First-principles data

Formula & Space group & Theory & Excess enthalpy over a mechanical mixture of Fm-3m BaS and Fm-3m BaTe [meV/atom] \\
\hline
Ba2TeS & P4/mmm & r²SCAN+D3(BJ) & 93.89 \\